Computed values

| Compound | System | Theory | Remark | ΔE<sub>B</sub>(O 1s, initial state) with respect to the pristine-film O average [eV] | Initial-state O 1s core-level shift (CLS) from the same atom's binding energy in the pristine structure [eV] |
|---|---|---|---|---|---|
| amorphous In-Zn-O with In:Zn = 1:1 | O atom (bonded to 1 In and 3 Zn; 3.19 Å from the defect) at an O vacancy holding one H (charge +1; as H on metal; the missing O was bonded to 1 In and 3 Zn; nearest metals Zn at 1.9 Å, Zn at 2.0 Å, Zn at 2.1 Å, Zn at 2.7 Å and In at 3.0 Å) | r2SCAN | not checked against measurements; a learned potential made the glass; includes a lasting rearrangement of the glass; without the cell's charged background, about 0.2 eV higher per unit of positive charge; with the core hole its sign may differ | 0.37 | 0.03 |
| amorphous In-Zn-O with In:Zn = 1:5 | O atom (bonded to 2 In and 3 Zn; 3.31 Å from the defect) at an O vacancy (charge 0; the missing O was bonded to 1 In and 3 Zn; nearest metals Zn at 1.7 Å, Zn at 1.8 Å, Zn at 2.1 Å, In at 2.2 Å and Zn at 2.9 Å) | r2SCAN | not checked against measurements; a learned potential made the glass; it may ionize in a larger cell; with the core hole its sign may differ | 0.42 | 0.19 |
| In<sub>2</sub>O<sub>3</sub> (amorphous) | O atom (bonded to 3 In; 2.69 Å from the defect) at interstitial H (charge -1; as a hydroxyl; nearest metals In at 2.7 Å, In at 2.9 Å, In at 2.9 Å, In at 3.0 Å and In at 3.2 Å) | r2SCAN | not checked against measurements; a learned potential made the glass; the structure isn't a minimum in HSE06; it may ionize in a larger cell; metals trap two of the electrons, and in HSE06 such forms are almost never as stable as charge +1; includes a lasting rearrangement of the glass; without the cell's charged background, about 0.2 eV higher per unit of positive charge; with the core hole its sign may differ | -0.21 | -0.16 |
| amorphous InGaZnO4 (cooled at 270 K/ps) | O atom (bonded to 2 In, 1 Ga and 1 Zn; 3.34 Å from the defect) at an O vacancy (charge 0; the missing O was bonded to 3 In and 1 Ga; nearest metals In at 1.5 Å, In at 2.1 Å, In at 2.4 Å, Ga at 2.8 Å and In at 3.7 Å) | r2SCAN | not checked against measurements; a learned potential made the glass; with the core hole its sign may differ | 1.02 | 0.10 |
| amorphous In-Ga oxide (In:Ga = 1:5) | O atom (bonded to 4 Ga; 3.03 Å from the defect) at interstitial H (charge +1; as a hydroxyl; nearest metals Ga at 2.3 Å, Ga at 2.6 Å, Ga at 2.6 Å, Ga at 2.7 Å and Ga at 2.9 Å) | r2SCAN | not checked against measurements; a learned potential made the glass; without the cell's charged background, about 0.2 eV higher per unit of positive charge; with the core hole its sign may differ | 0.34 | 0.10 |
| amorphous In-Ga-O with In:Ga = 1:1 | O atom (neighbours In at 2.17 Å (which has 6 O), In at 2.18 Å (6 O), In at 2.20 Å (5 O), In at 2.24 Å (4 O); 3.14 Å from the defect) at an O vacancy holding one H (charge -1; as H on metal; the missing O was bonded to 4 In; nearest metals In at 2.1 Å, In at 2.3 Å, In at 2.3 Å, In at 2.6 Å and Ga at 3.1 Å) | r2SCAN | not checked against measurements; a learned potential made the glass; it may ionize in a larger cell; metals trap two of the electrons, and in HSE06 such forms are almost never as stable as charge +1; without the cell's charged background, about 0.2 eV higher per unit of positive charge; with the core hole its sign may differ | 0.30 | 0.56 |
| amorphous In-Zn-O with In:Zn = 1:3 | O atom (bonded to 1 In and 3 Zn; 3.53 Å from the defect) at interstitial H (charge +1; as a hydroxyl; nearest metals Zn at 2.1 Å, Zn at 2.4 Å, In at 2.6 Å, In at 2.7 Å and Zn at 2.7 Å) | r2SCAN | not checked against measurements; a learned potential made the glass; includes a lasting rearrangement of the glass; without the cell's charged background, about 0.2 eV higher per unit of positive charge; with the core hole its sign may differ | -0.06 | 0.16 |
| amorphous In-Ga-O with In:Ga = 3:1 | O atom (bonded to 4 In; 2.90 Å from the defect) at an O vacancy holding two H (charge 0; as two H on metals; the missing O was bonded to 3 In; nearest metals In at 1.9 Å, In at 2.1 Å, In at 2.1 Å, In at 3.7 Å and In at 3.7 Å) | r2SCAN | not checked against measurements; a learned potential made the glass; with the core hole its sign may differ | 0.11 | -0.01 |
| amorphous In-Ga-Zn-O (In:Ga:Zn = 1:3:2) | O atom (bonded to 3 Ga; 2.71 Å from the defect) at an O vacancy holding two H (charge +2; as one H on metal and a hydroxyl; the missing O was bonded to 2 Ga and 1 Zn; nearest metals Ga at 1.9 Å, Ga at 2.0 Å, Zn at 2.9 Å, Ga at 3.3 Å and Ga at 3.3 Å) | r2SCAN | not checked against measurements; a learned potential made the glass; without the cell's charged background, about 0.2 eV higher per unit of positive charge; with the core hole its sign may differ | 0.70 | 0.24 |
| amorphous Ga2O3 | O atom (bonded to 3 Ga; 3.97 Å from the defect) at interstitial H (charge -1; as a hydroxyl; nearest metals Ga at 2.4 Å, Ga at 2.7 Å, Ga at 3.6 Å, Ga at 3.7 Å and Ga at 3.7 Å) | r2SCAN | not checked against measurements; a learned potential made the glass; metals trap two of the electrons, and in HSE06 such forms are almost never as stable as charge +1; without the cell's charged background, about 0.2 eV higher per unit of positive charge; with the core hole its sign may differ | 0.17 | 0.04 |
| amorphous In-Ga-Zn-O (In:Ga:Zn = 2:1:2) | O atom (bonded to 2 In, 1 Ga and 1 Zn; 2.44 Å from the defect) at an O vacancy (charge 0; the missing O was bonded to 2 Ga and 1 Zn; nearest metals Ga at 1.4 Å, Ga at 1.7 Å, Zn at 2.0 Å, Zn at 3.0 Å and In at 3.2 Å) | r2SCAN | not checked against measurements; a learned potential made the glass; with the core hole its sign may differ | 0.05 | 0.04 |
| amorphous In-Ga-Zn-O (In:Ga:Zn = 4:2:3) | O atom (bonded to 2 In, 1 Ga and 1 Zn; 3.21 Å from the defect) at an O vacancy holding one H (charge -1; as H on metal; the missing O was bonded to 3 In; nearest metals In at 1.4 Å, In at 2.1 Å, In at 2.3 Å, Zn at 2.9 Å and Zn at 3.3 Å) | r2SCAN | not checked against measurements; a learned potential made the glass; it may ionize in a larger cell; metals trap two of the electrons, and in HSE06 such forms are almost never as stable as charge +1; without the cell's charged background, about 0.2 eV higher per unit of positive charge; with the core hole its sign may differ | 0.20 | -0.08 |
| amorphous In-Ga-Zn oxide (In:Ga:Zn = 5:1:6) | O atom (bonded to 2 In and 2 Zn; 3.58 Å from the defect) at an O vacancy holding two H (charge +2; as one H on metal and a hydroxyl; the missing O was bonded to 2 In and 1 Ga; nearest metals Ga at 1.7 Å, In at 2.1 Å, Zn at 3.2 Å, In at 3.3 Å and Zn at 3.4 Å) | r2SCAN | not checked against measurements; a learned potential made the glass; without the cell's charged background, about 0.2 eV higher per unit of positive charge; with the core hole its sign may differ | 0.03 | 0.01 |
| amorphous In-Ga-Zn oxide (In:Ga:Zn = 2:2:1) | O atom (bonded to 2 Ga and 1 Zn; 2.91 Å from the defect) at interstitial H (charge +1; as a hydroxyl; nearest metals Ga at 2.3 Å, Ga at 2.5 Å, Zn at 2.6 Å, In at 2.7 Å and Zn at 3.2 Å) | r2SCAN | not checked against measurements; a learned potential made the glass; without the cell's charged background, about 0.2 eV higher per unit of positive charge; with the core hole its sign may differ | 0.59 | 0.09 |
| amorphous In-Ga-Zn-O (In:Ga:Zn = 5:1:3) | O atom (bonded to 2 In, 1 Ga and 1 Zn; 3.86 Å from the defect) at an O vacancy (charge +2; the missing O was bonded to 4 In; nearest metals In at 2.2 Å, In at 2.4 Å, In at 2.4 Å, In at 2.4 Å and Zn at 3.6 Å) | r2SCAN | not checked against measurements; a learned potential made the glass; without the cell's charged background, about 0.2 eV higher per unit of positive charge; with the core hole its sign may differ | 0.27 | 0.19 |
| amorphous In-Ga-O with In:Ga = 1:2 | O atom (bonded to 2 In and 1 Ga; 1.99 Å from the defect) at an O vacancy (charge +2; the missing O was bonded to 4 In; nearest metals In at 2.0 Å, In at 2.2 Å, In at 2.5 Å, Ga at 3.2 Å and In at 3.5 Å) | r2SCAN | not checked against measurements; a learned potential made the glass; includes a lasting rearrangement of the glass; without the cell's charged background, about 0.2 eV higher per unit of positive charge; with the core hole its sign may differ | -0.30 | 0.08 |